Computed values

orthorhombic ordered Ba0.5Sr0.5Hf0.5Ti0.5O3 (Pmm2, #25); vdW-DF2 (remark: doubtful); hole effective mass mh* harmonically averaged over directions 1.341 m0
orthorhombic AuCdPb8 (C222, #21), cell parameters taken from AuCdIn8; RPBE; calculated band-gap energy 0.0 eV